| compound | space group | system | functional | remark | result | observed |
|---|---|---|---|---|---|---|
| VNb3Se4Te4 | P3m1 | - | PBE+D3(BJ) | - | energy of formation -0.61 eV per atom | - |
| CdMgS2 | R-3m | under 12 GPa pressure | GW (G0W0@PBE) | - | calculated band gap 2.60 eV | - |
| RbCsClI | P4mm | - | MACE-MPA-0 (machine-learned potential) | - | elastic constant C44 2.49 GPa; Poisson's ratio (Hill average) 0.270; longitudinal speed of sound in a polycrystal 1.994 km/s; transverse speed of sound in a polycrystal 1.120 km/s; elastic Debye temperature 101.1 K | - |
| SnSi7C8 | P3m1 | - | HSEsol | - | calculated smallest direct gap 3.443 eV | - |
| ZnHgS2 | P63mc | - | LDA | - | calculated smallest direct gap 0.321 eV | - |
| Y3BAs4 | P3m1 | under 8 GPa pressure | LDA | - | volume 23.6 Å³ per atom | - |
| Zn2HgCdS4 | P3m1 | (0001) biaxial strain, ε = +2.4% | SevenNet-0 (machine-learned potential) | - | lowest optical phonon at the zone centre (negative if imaginary) 31.58 cm⁻¹ | - |
| beta-Si3N4 | - | (10-10) biaxial strain, ε = +0.5% | GFN1-xTB (tight binding) | - | mean electron mass 1.27 electron masses | Si3N4 (amorphous): electron mass = 0.5 m_e (film, approximate value) |
| half-Heusler NiHfSi | - | (001) plane strained biaxially by -2.25%, remaining dimensions unchanged | PET-OMat-S (machine-learned potential) | - | energy relative to the unstrained cell 20.54 meV/atom; mean in-plane stress, positive in tension -9.622 GPa | - |
| Ge2S3Se | P3m1 | in the unit cell of Ti2S3Se | LDA | - | density of states within about 0.2 eV of the Fermi level 0.183 states/eV per atom | - |
| Co2RhNi | P3m1 | - | PBEsol | - | volume 11.4 Å³ per atom | - |
| Na4P3Br3 | Imm2 | - | PBE | doubtful | hole mass (harmonic mean over directions) 2.668 m_e | - |